DFT results

DFT-PBEsol gives CoNi6Sb (P4/mmm) (under biaxial strain of -0.5% in the (110) plane) a net spin moment of 0.50 μB per atom.

DFT-PBEsol predicts that CrHfF6 (R-3) has a net spin moment of 0.50 μB per atom.